DFT results

Formula, Case, Functional, Remark, Result
initially bare monoclinic HfO2 (-111) surface at a HCl coverage of 6.9 nm⁻², "reaction HCl(g) → HCl(surface, split or whole), cell area 1.31 nm²", r2SCAN+rVV10, "not checked against measurements; a rebuilt layer, which a real surface needn't reach", ΔE_r averaged over the coverage interval starting at 5.3 nm⁻² and ending at this coverage -0.77 eV
"rearranged form of fluorinated α-Al2O3(1-102), with terminal F and bridging F, after adsorbing 4.9 HF per nm²", "reaction HF(g) → HF(surface, split or whole), 1.22 nm² cell", RPBE//r2SCAN+rVV10, "not checked against measurements; a rebuilt layer, which a real surface needn't reach", "avg. reaction energy, zero to current coverage -0.82 eV; ΔE_r averaged over the coverage interval starting at 3.3 nm⁻² and ending at this coverage -0.55 eV"
clean CoSi2(111) (Si-Co-Si trilayer at the surface) after uptake of 3.6 O/nm², "reaction O(g) → O(surface), cell area 1.10 nm²", RPBE//r2SCAN+rVV10, "not checked against measurements; a rebuilt layer, which a real surface needn't reach", "avg. reaction energy, zero to current coverage -6.01 eV"
clean HfN(100) surface after uptake of 2.5 F atoms/nm², "reaction HF(g) → F(surface) + 1/2 H2(g), cell area 0.81 nm²", RPBE//r2SCAN+rVV10, not checked against measurements, "avg. reaction energy, zero to current coverage -2.27 eV"
initially unpassivated 4H-SiC(11-20) with 1.9 nm⁻² adsorbed F, "reaction 1/2 F2(g) → F(surface), cell area 1.07 nm²", HSE06//r2SCAN+rVV10, r2SCAN+rVV10 missed its lab check on metals, "avg. reaction energy, zero to current coverage -4.53 eV"
clean InP(110) surface after uptake of 4.1 N atoms/nm², "reaction N(g) → N(surface), cell area 1.47 nm²", rev-vdW-DF2//r2SCAN+rVV10, "r2SCAN+rVV10 missed its lab check on metals; a rebuilt layer, which a real surface needn't reach", "avg. reaction energy, zero to current coverage -5.05 eV"
"SrO-terminated tetragonal SrTiO3(001), initially clean, with 7.4 HCl nm⁻² adsorbed", "reaction HCl(g) → HCl(surface, split or whole), cell area 1.21 nm²", HSE06//r2SCAN+rVV10, "not checked against measurements; a rebuilt layer, which a real surface needn't reach", "avg. reaction energy, zero to current coverage -1.84 eV; ΔE_r averaged over the coverage interval starting at 5.0 nm⁻² and ending at this coverage -1.40 eV"
"initially adsorbate-free β-Si3N4(0001) surface in a rearranged configuration, at an adsorbed HF loading of 6.0/nm²", "reaction HF(g) → HF(surface, split or whole), cell area 1.50 nm²", r2SCAN+rVV10, "not checked against measurements; a rebuilt layer, which a real surface needn't reach; its edge-sharing tetrahedra may be unusually reactive", "avg. reaction energy, zero to current coverage -4.21 eV; ΔE_r averaged over the coverage interval starting at 4.7 nm⁻² and ending at this coverage -4.42 eV"